Computed values

Task: estimate the DFT (PBEsol) result for AuKLi (P4/nmm, tetragonal).
Answer: shear modulus G 7 GPa and Young modulus 18 GPa

Q: What does r2SCAN meta-GGA give for a (320) slab of LaN2Y (Pna21, orthorhombic)?
A: The γ_surf is 1.08 J/m2.